- InNTi2 (P63/mmc): MS-PBEl computed band-gap energy 0.00 eV; vs experiment: band gap = 0 eV (Cr2AlC type, a metal, no gap)
- Cr3Fe2S8 (R3m): DFT (PBEsol) (remark: doubtful) computed band-gap energy 0.00 eV
- Cu3O12W4Y (Im-3): hybrid DFT (HSE06) computed band-gap energy 0.00 eV
- Sr2IrAl2 (C2/m), on the lattice of Sr2IrGa2: DFT (r2SCAN) computed band-gap energy 0.00 eV
- HfPb3S10V (P3m1): DFT-LDA computed band-gap energy 0.00 eV
- CrMnO6Ti (P312), +3.6% shear deformation between [0001] and [1-100]: DFT (r2SCAN) (remark: not the ground state; doubtful: the gap is so narrow that the bands may be crossed or inverted) computed band-gap energy 0.14 eV
- AlB4N5 (Imm2): DFT (r2SCAN) computed band-gap energy 3.88 eV
- K4CdCl6 (R-3c), +1.5% biaxial strain in the (0001) plane: hybrid DFT (HSE06) computed band-gap energy 5.39 eV
- CGeSi5Sn (P222), uniaxial [001] strain of -1.5%: DFT (PBEsol) computed band-gap energy 0.00 eV
- F6FeGe2 (P-1): hybrid DFT (HSE06) computed band-gap energy 3.36 eV
- Zr6Ge2N (P-31m), -1% biaxial strain in the (11-20) plane: HISS computed band-gap energy 0.00 eV
- BiCs2I6In (Fm-3m): TPSSh computed band-gap energy 0.98 eV